Task: estimate the HSE06@PBE result for K4ZnPAs [R3m].
Answer: calculated smallest direct gap 1.616 eV

Q: What does DFT-PBEsol give for a (11$\bar{2}$0)-oriented surface of sulfur (S) [Pm$\bar{3}$m, cubic] (5.3 Å film)?
A: The calculated bandgap is 0.00 eV.
When bulk S (Fddd) is measured, the band gap is 2.5 eV.

Q: What does HSEsol give for B1 lead sulfide?
A: The calculated bandgap is 0.81 eV.
In the lab, PbS (Fm-3m) shows a band gap of 0.42 eV (300 K).

Q: What does DFT (LDA) give for the (11-20) surface of Zn2SSe [R3m] (5.8 Å film) (remark: doubtful: it includes the strain energy of another functional's geometry)?
A: The specific surface energy is 0.60 J m⁻².

Task: estimate the DFT-PBEsol result for W$_2$Ta [Fmmm, orthorhombic].
Answer: lattice parameter along the a axis 3.179 Å, lattice constant b 4.537 Å, unit-cell edge length c 13.49 Å, ρ 18.73 g/cc, nearest-neighbor distance averaged over all atoms 2.725 Å and minimum interatomic distance 2.702 Å

Q: What does DFT-PBE give for B substituting for C (site 1 of 6) in MoSi2C3 [P3m1] (1 in 24)?
A: The DOS near E$_F$ (about ±0.4 eV) is 0.333 states/eV per atom.

Q: What does DFT-PBEsol give for Si6Ge5C [P1]?
A: The average distance between C and its 4 nearest neighbours is 2.001 Å.

Q: What does revPBE give for the (100) surface of CuSe2 [Pnnm] (5.1 Å film)?
A: The electron work function is 4.86 eV.

Q: What does PBE+D3(BJ) give for a free-standing 2D crystal of 1T-tin diselenide (3 layers)?
A: The ionisation energy is 5.90 eV.

Q: What does PET-MAD-S 1.6 (machine-learned potential) give for Tl3NS3 [R3m]?
A: The bulk elastic modulus is 21 GPa.

Q: What does DFT (r2SCAN) give for Pd$_3$PtSi$_2$Ge$_2$ [Cmc2$_1$, orthorhombic]?
A: The ρ is 9.564 g/cc, the nearest-neighbor distance averaged over all atoms is 2.459 Å, the lattice parameter along the a axis is 7.123 Å, the lattice constant b is 12.32 Å, the unit-cell edge length c is 5.666 Å and the average distance between Si and its 8 nearest neighbours is 2.634 Å.

Task: estimate the HSE06@PBE result for the (11-20) surface of Cs2PdC2 [P-3m1] (8.6 Å film).
Answer: calculated bandgap 1.87 eV

Q: What does DFT (r2SCAN) give for the (111) surface of NiSi2 [Fm-3m] (12.4 Å film) (remark: doubtful: it includes the strain energy of another functional's geometry)?
A: The specific surface energy is 1.10 J m⁻².

Task: estimate the DFT-PBE result for a (010)-oriented surface of ordered PtGe$_{0.5}$Si$_{0.5}$ [P2$_1$/m, monoclinic] (3.7 Å film).
Answer: specific surface energy 0.87 J m⁻²

Task: estimate the DFT (LDA) result for a (100)-oriented surface of WHfO$_4$ [Pmn2$_1$, orthorhombic] (7.6 Å film) (remark: doubtful: it includes the strain energy of another functional's geometry).
Answer: specific surface energy 1.84 J m⁻²

Q: What does DFT-PBE give for a (110)-oriented surface of titanium nitride (TiN) (7.5 Å film)?
A: The specific surface energy is 2.69 J m⁻².

Task: estimate the PBE+D3 result for a free-standing 2D crystal of antimony trisulfide (Sb$_2$S$_3$) [Pnma, orthorhombic] (1 layer).
Answer: ionisation energy 5.25 eV

Task: estimate the DFT-PBEsol result for a cadmium substitutional on yttrium (Cd$_{Y}$) in yttrium orthoaluminate (YAlO$_3$) [Imma, orthorhombic] (1 in 8).
Answer: calculated maximum bandgap in the neighbourhood of the Fermi energy 4.263 eV and calculated occupied-unoccupied gap 0.000 eV

Task: estimate the DFT (r2SCAN) result for B2 FeCo.
Answer: DOS near E$_F$ (about ±0.2 eV) 0.340 states/eV per atom, ⟨v$_F$⟩ 6.079 10⁵ m/s, spin polarisation in the vicinity of the Fermi level -17.37 % and max. atomic spin moment m$_s$ 3.104 Bohr magnetons
In the lab, it shows an ordered moment of 3 μB (CuZn type, for Fe, ordered state).

Q: What does DFT (r2SCAN) give for the (100) surface of PtPdSi2 [Pmn21] (7.1 Å film) (remark: doubtful: it includes the strain energy of another functional's geometry)?
A: The specific surface energy is 1.51 J m⁻².

Q: What does PBEsol+D3(BJ) give for a (11$\bar{2}$0)-oriented surface of WZ indium arsenide (10.7 Å film) (remark: doubtful: it includes the strain energy of another functional's geometry)?
A: The specific surface energy is 0.72 J m⁻².
Experimentally, InAs (F-43m) has a surface energy of 0.43 J/m² (single crystal, (110) face, indentation).

Task: estimate the HSE06@PBE result for a (001)-oriented surface of tetragonal calcium tungstate (11.5 Å film).
Answer: electron affinity 3.05 eV

Q: What does TPSS give for Pd [Fm-3m] (remark: doubtful)?
A: The DOS near E$_F$ (about ±0.4 eV) is 1.561 states/eV per atom.

Task: estimate the MACE-MPA-0 (machine-learned potential) result for a bismuth substitutional on silicon (Bi$_{Si}$) in B20 cobalt monosilicide [P2$_1$3, cubic] (1 in 16).
Answer: substitutional energy 4.29 eV